Computed values

gaseous WF6(NMe3) (name: hexafluoro(trimethylamine)tungsten) was studied in PBE0-D3(BJ)//ωB97X-D3(BJ) (remark: not checked against measurements), where its IE_v equals 11.06 eV, its IE_ad (cation made up of loosely associated fragments) equals 7.73 eV, its vertical first electron affinity equals 1.54 eV, its adiabatic electron affinity EA_ad (anion fragments into a weakly bound complex) equals 2.75 eV and its negative-ion vertical detachment energy (ion made up of loosely held fragments) equals 3.65 eV.